Calculated properties

amorphous Ta2O5 with 4.7 OH per nm², reaction [C2H3O2]H* + Ru(EtCp)2 → [C2H3O2]Ru(EtCp)* + EtCpH (Ru(EtCp)2 = bis(ethylcyclopentadienyl)ruthenium) at a full inhibitor layer of acetic acid (bound by AcOH + OH* → C2H3O2* + H2O; 3.9 per nm²), 1.27 nm² cell, gas at 10 Pa / transition-state theory on HSE06-D3(BJ)//r²SCAN+rVV10 (remark: not checked against measurements; one patch of a glass that a learned potential made; the reference layer relaxed to a lower form; the slab has a lower form; with estimated vibrations) / log10 of the rate coefficient for desorption of the gaseous product in s⁻¹ at 250 °C 11.4
amorphous SiO2 surface with an OH density of 4.1 nm⁻², reaction O-H* + Ru(EtCp)2 → O-Ru(EtCp)* + EtCpH (Ru(EtCp)2 = bis(ethylcyclopentadienyl)ruthenium) at a full inhibitor layer of CF3COOH (bound by CF3COOH + OH* → C2O2F3* + H2O; 3.4 per nm²), less one molecule per cell,, 1.45 nm² cell, gas at 10 Pa / transition-state theory on ωB97M-V//r²SCAN+rVV10 (remark: not checked against measurements; one patch of a glass that a learned potential made; the separated products may be too high; the slab has a lower form; with estimated vibrations) / log10 of the rate coefficient for desorption of the gaseous product in s⁻¹ at 250 °C 12.5
amorphous HfO2 surface with an OH density of 6.7 nm⁻², reaction O-H* + SiH3(nBu) → O-SiH2(nBu)* + H2 (SiH3(nBu) = butylsilane), 1.19 nm² cell, gas at 10 Pa / transition-state theory on HSE06-D3(BJ)//r²SCAN+rVV10 (remark: not checked against measurements; one patch of a glass that a learned potential made) / log10 of the rate coefficient for desorption of the gaseous product in s⁻¹ at 250 °C 12.9